formula	space group	case	functional	result
AgBa6Li2N12Re3	P21/m, no. 11	gap: HSE06	Meep, on r2SCAN with the gap of HSE06	two-pitch best-focus delta of the mask 10.7 nm; image contrast of the mask's dense lines 100 %
Cu3LaO7Sr2	Pmmm, no. 47	-	r2SCAN	compression modulus 133 GPa